| crystal | symmetry | method | shear modulus [GPa] | Young's modulus [GPa] |
|---|---|---|---|---|
| Sr3Ni2O6 | I4/mmm | r²SCAN | 66 | 168 |